DFT results

r²SCAN+rVV10 gives a (1 1 0)-oriented surface of tetragonal RuNi4Al5 (space group #123) (t_film = 8.2 Å) a surface energy per unit area of 2.10 J/m^2. r2SCAN predicts that a neutral Al vacancy (VAl) (site 1 of 4) in tetragonal Al3P2As (space group #115) (48-atom simulation cell) has an average outward displacement of the defect's nearest neighbors of 0.176 Å and a largest atomic shift in the host crystal of 0.198 Å. r2SCAN predicts that a neutral Bi-on-Sb antisite (BiSb) (site 1 of 2) in tetragonal Sr8BiSb5 (space group #82) (28-atom host supercell, chemical potentials taken from the elemental phases) has an energy of formation of 0.33 eV. TPSSh predicts that tetragonal Zr2N2O (space group #139) has a calculated Eg of 2.40 eV.